[LAK ΔSCF on r2SCAN geometries] InGaZnO₄ in a low-density amorphous state at 5.24 g/cm³, Ga atom (neighbours O at 1.80, 1.85, 1.86 and 1.87 Å; nearest metal Zn at 2.98 Å; 2.5 Å from the defect) at interstitial H (charge +1; as a hydroxyl; nearest metals Ga at 2.4 Å, Ga at 2.5 Å, Zn at 2.9 Å, Zn at 3.1 Å and Ga at 3.2 Å) (remark: not checked against measurements; a learned potential made the glass; without the cell's charged background, about 0.2 eV higher per unit of positive charge): XPS chemical shift ΔE_b of the Ga 2p level relative to its mean in the defect-free film = 0.13 eV